First-principles data

RbAgB2F8 (Amm2, orthorhombic)
functional: PBEsol
mean bond length at the Ag site for 8-fold coordination: 2.721 Å